We ran LDA on tetragonal Al2AsSb (space group #115) and found that its orientationally averaged effective hole mass (harmonic average) is 0.208 m_0, its GH is 36.52 GPa, its VRH Young's modulus is 92.11 GPa, its elastic modulus C11 is 120.7 GPa and its elastic modulus C12 is 26.03 GPa.

When Zn3S2Se (space group P3m1) (-2.4% biaxial strain in the (11-20) plane) is calculated with PBE+D3(BJ), the orientationally averaged effective hole mass (harmonic average) is 0.334 m_0, the ΔE vs. the undeformed cell is 10.57 meV per atom and the average in-plane stress (tensile positive) is -3.276 GPa.